| Compound | Symmetry | System | Theory | Remark | Ni local moment for q = +2 (PAW sphere) [μB] | Ni local moment for q = +1 (PAW sphere) [μB] |
|---|---|---|---|---|---|---|
| cubic Sc2O3 | Ia-3 | interstitial Ni atom (Ni_i) | r²SCAN | a lower state may be missing | 1.51 | 0.89 |